First-principles data

Formula, Space group, Case, Method, Remark, Calculated band gap without the fault [eV]
zinc telluride, F-43m, "(111) CTB, rotational twin, 3% out-of-plane tensile strain, constant-stress energetics (work against the stress included), periodic array with 36 Å spacing", HSE06 on r²SCAN geometries, not checked against measurements, 2.009